DFT results

We ran r2SCAN on AgTi2Zn (No. 99) and found that its CIELAB lightness is 82, its CIELAB a* is -1, its CIELAB yellow-blue coordinate b* is 3 and its chroma (C*ab) is 3.
When MoNiP2Sr (No. 119) is calculated with r2SCAN, the CIELAB lightness is 72, the CIELAB a* is -4, the CIELAB yellow-blue coordinate b* is 7 and the chroma (C*ab) is 8.
When Bi2Hf6Pt (No. 189) is calculated with r2SCAN, the CIELAB lightness is 78, the CIELAB a* is 1, the CIELAB yellow-blue coordinate b* is 4 and the chroma (C*ab) is 4.
When Au4Cu2GaSb (No. 166) is calculated with r2SCAN, the CIELAB lightness is 87, the CIELAB a* is -1, the CIELAB yellow-blue coordinate b* is 6 and the chroma (C*ab) is 6.